Computed values

We ran HSE06 on near-interfacial V_O in an amorphous Al<sub>2</sub>O<sub>3</sub>/InGaZn<sub>4</sub>O<sub>7</sub> bilayer, both layers amorphous (a-InGaZn<sub>4</sub>O<sub>7</sub> side, 5.0 Å from interface 1, local coordination 1 Ga + 3 Zn) (remark: one site in one model; one charge is only metastable; the glass itself may hold the carrier; includes a wider rearrangement of the stack; a lower structure may be missing; this method missed its lab check; includes rebonding) and found that its unrelaxed trap level (+1 → +2, initial-state geometry) above the valence band top of amorphous InGaZn<sub>4</sub>O<sub>7</sub> is 0.06 eV, its E<sub>relax</sub> after vertical transition (+1 → +2) is 2.46 eV and its total mass-weighted displacement, +2/+1 is 42.4 amu^½ Å.
When H_i near the a-HfO<sub>2</sub>/a-InGaZn<sub>4</sub>O<sub>7</sub> interface (2.7 Å from interface 1 in a-HfO<sub>2</sub>, bonded to 1 O for q = +1 and to 1 Ga + 1 Zn for q = -1) is calculated with HSE06 (remark: one site in one model; a metastable level; its depth differs with its charge; this method missed its lab check; includes rebonding), the unrelaxed trap level (-1 → 0, initial-state geometry) above the valence band top of amorphous InGaZn<sub>4</sub>O<sub>7</sub> is 0.39 eV, the E<sub>relax</sub> after vertical transition (-1 → 0) is 0.87 eV and the total mass-weighted displacement, 0/-1 is 9.6 amu^½ Å.